At the ωB97M-V/SMD//B3LYP-D4 level, the second transition state in the aqueous cleavage of the Si-H bond of SiH2(SiH3)-H (a cluster model of silicon) by HF2⁻ with NH4⁺ (3 further explicit waters, etchant at 1 mol/L, its parts already together, associative path; at this point: Si-H breaks and H transfer) shows a bond order (Wiberg) of the Si–H linkage to the departing fragment of 0.36, an IAO net charge q(Si) of the central atom of 0.72 e and an IAO partial charge of the leaving hydrogen atom of -0.27 e.